crystal & case & theory & result \\
\hline
[TaCl$_2$(OH)$_3$(H$_2$O)](aq) & octahedral coordination, spin singlet & B3LYP-D4/C-PCM with 12 explicit outer waters & mean length of the Ta–Cl bonds 2.498 Å; mean tantalum–oxygen distance for coordinated OH⁻ 1.899 Å; d$_{avg}$(Ta–OH₂) 2.199 Å; count of donated hydrogen bonds to outer-sphere water 5; number of H-bonds accepted by the solute from the outer waters 4 \\
[TaOCl(OH)$_4$]2− in water & octahedral coordination, spin singlet & B3LYP-D4/C-PCM with 12 explicit outer waters & mean length of the Ta–Cl bonds 2.919 Å; mean bond length ⟨Ta–O$_{oxo}$⟩ 1.780 Å; mean tantalum–oxygen distance for coordinated OH⁻ 2.021 Å; count of donated hydrogen bonds to outer-sphere water 3; number of H-bonds accepted by the solute from the outer waters 10 \\